Computed values

We ran HSE06 with spin–orbit coupling on trigonal molybdenum sulfoselenide in No. 164 and found that its intrinsic Seebeck coefficient at 600 K with DOS scattering is 788 uV/K.
We ran DD-RSH-CAM on interstitial H in Nb2SiTe4 in P21/c and found that its (0/+1) level relative to the valence band maximum is 0.15 eV and its (0/+1) level's depth below the conduction band minimum is 0.21 eV.
When kieserite-type ZnSeO₄·H₂O (at T = 300 K) is calculated with r²SCAN, the a-axis phonon thermal conductivity κph is 3.5 W/m·K, the κL along b is 2.9 W/m·K and the κL,c is 2.9 W/m·K.
When cubic AlZrFe₂ in No. 225 is calculated with r²SCAN with spin–orbit coupling, the Fe orbital moment for magnetization along the c axis is 0.059 Bohr magnetons and the orbital moment per Fe atom (M ∥ a) is 0.061 Bohr magnetons.
When a Nb dopant on a Ti site in monoclinic TiGeO₄ in No. 14 (at the allowed chemical potentials that minimize its formation energy) is calculated with r²SCAN with HSE06 band edges (remark: further charges may be stable), the energy of formation for net charge +1 with the electron chemical potential at the VBM is -2.35 eV, the energy of formation for net charge 0 with the electron chemical potential at the VBM is 0.53 eV and the energy of formation for net charge -1 with the electron chemical potential at the VBM is 4.69 eV.
We ran r²SCAN on hexagonal Be₂Pt₃Ce in No. 191 and found that its Vzz(Pt) is -20.1 ×10²¹ V/m² and its EFG asymmetry parameter η at the Pt site is 0.54.
When recoil-free γ-ray resonance absorption by gold-197 in tetragonal Zn₅Au₂Co in No. 139 is calculated with r²SCAN, the electric quadrupole splitting at the gold nucleus is -0.50 mm/s, the Vzz(Au) is -4.72 ×10²¹ V/m² and the EFG asymmetry parameter η at the Au site is 0.02.
We ran r²SCAN on TiIrZn in Cmcm and found that its modulus of the iridium nuclear quadrupole coupling e²Qq/h is 101 MHz and its highest Ir NQR frequency is 51.1 MHz.
We ran r²SCAN on orthorhombic NbCa₅N₄F₂ in No. 38 and found that its separation of the two highest valence bands in the VBM spin channel is 2.13 eV.
When rhombohedral IrCaF₆ in No. 148 is calculated with GW (G₀W₀@r²SCAN), the calculated energy band gap is 2.96 eV.
When monoclinic IrBa₆S₂I₃ in No. 12 is calculated with r²SCAN+rVV10, the atomic volume is 38.1 A^3/atom.
We ran r²SCAN on orthorhombic PuRhSc₂O₈ in No. 65 and found that its separation of the two highest valence bands in the VBM spin channel is 0.17 eV.
We ran r²SCAN with spin–orbit coupling on cubic GaIrFeTa in No. 216 and found that its magnetic anisotropy ΔE is -1.4 meV per magnetic atom.
When a K dopant on a Ba site in orthorhombic Ba₅Si₂N₆ in No. 19 (Wyckoff 4a, (x, y, z) = (0.17, 0.74, 0.23), μi fixed by the compound's decomposition products) is calculated with r²SCAN with HSE06 band edges, the defect formation energy E^f for a mid-gap Fermi level is 1.11 eV.
When recoil-free γ-ray resonance absorption by gold-197 in tetragonal AuTi₂HfN in No. 123 is calculated with r²SCAN, the electric quadrupole splitting at the gold nucleus is 0.23 mm/s, the Vzz(Au) is 2.19 ×10²¹ V/m² and the EFG asymmetry parameter η at the Au site is 0.00.
When monoclinic VDyO₃ in No. 14 is calculated with r²SCAN+U, the single-crystal elastic constant C11 is 337 GPa, the single-crystal elastic constant C12 is 118 GPa, the single-crystal elastic constant C13 is 141 GPa, the single-crystal elastic constant C22 is 301 GPa, the single-crystal elastic constant C23 is 168 GPa and the single-crystal elastic constant C33 is 346 GPa.
We ran r²SCAN on tetragonal IrRh₂Y₃ in No. 123 and found that its Vzz(Ir) is 1.67 ×10²¹ V/m², its EFG asymmetry parameter η at the Ir site is 0.00, its modulus of the iridium nuclear quadrupole coupling e²Qq/h is 33.0 MHz and its highest Ir NQR frequency is 16.5 MHz.
When orthorhombic CoMnAs in No. 62 is calculated with r²SCAN with spin–orbit coupling, the magnetocrystalline anisotropy K is 0.093 MJ/m³, the magnetic anisotropy ΔE is 0.012 meV per magnetic atom, the magnetic anisotropy field HK is 0.26 T, the hardness parameter κ is 0.38 and the BH_max limit is 132 kJ/m³.
We ran r²SCAN with spin–orbit coupling on tetragonal Pt₄Pd₃Rh in No. 139 and found that its Rh orbital moment for magnetization along the c axis is 0.069 Bohr magnetons, its Pt orbital moment for magnetization along the c axis is 0.101 Bohr magnetons, its orbital moment per Rh atom (M ∥ a) is 0.051 Bohr magnetons and its orbital moment per Pt atom (M ∥ a) is 0.128 Bohr magnetons.
When natroxalate (disodium oxalate) (at T = 300 K) is calculated with r²SCAN, the κL ∥ a (within one 100 nm grain) is 2.3 W/m·K and the lattice thermal conductivity κL of an individual 100 nm crystallite along the b axis is 2.1 W/m·K.
When monoclinic Rb₆Cl₅ in No. 12 is calculated with r²SCAN+rVV10, the Rb–Cl nearest-neighbor distance is 3.27 Å.
We ran r²SCAN on Mg3Rh2IrIn3 in P-62m and found that its Vzz(Ir) is -2.67 ×10²¹ V/m² and its EFG asymmetry parameter η at the Ir site is 0.00.
We ran r²SCAN on tetragonal IrCaSi in No. 129 and found that its modulus of the iridium nuclear quadrupole coupling e²Qq/h is 140 MHz and its highest Ir NQR frequency is 70.2 MHz.
When monoclinic MnAg₃F₇ in No. 8 is calculated with r²SCAN+U, the rms displacement of Ag along the a axis at 298 K is 0.125 Å, the root-mean-square displacement of silver atoms along b at 298 K is 0.136 Å, the r.m.s. amplitude of thermal vibration of Ag along the c-axis at T = 298 K is 0.155 Å, the rms displacement of Mn along the a axis at 298 K is 0.109 Å, the root-mean-square displacement of manganese atoms along b at 298 K is 0.107 Å and the r.m.s. amplitude of thermal vibration of Mn along the c-axis at T = 298 K is 0.110 Å.